Calculated properties

Q: What does r²SCAN+rVV10 give for an Au1 Cu1 Te4(011) slab (#13)?
A: The surface energy γ is 0.47 J/m².